DFT results

Q: What does hybrid DFT (HSE06) give for Te incorporated on the I sublattice (site 1 of 2) in Tl2SrBaI6 (R3) (16.7% Te)?
A: The calculated largest energy gap near the Fermi level is 2.795 eV and the calculated HOMO-LUMO gap is 0.000 eV.

Q: What does RS-DDH give for a neutral O vacancy (next to 2 In and 1 Ta) in indium tantalate (I41md) (24-atom cell)?
A: The calculated largest energy gap near the Fermi level is 2.913 eV and the calculated HOMO-LUMO gap is 2.913 eV.

Task: estimate the HISS result for Zn2Hg3MgS6 (Cm).
Answer: calculated largest energy gap near the Fermi level 2.187 eV and calculated HOMO-LUMO gap 2.187 eV

Task: estimate the B3LYP result for neutral antisite Ga on the Al sublattice in GaAl2B3N6 (P31m) (36-atom cell).
Answer: calculated largest energy gap near the Fermi level 5.902 eV and calculated HOMO-LUMO gap 5.902 eV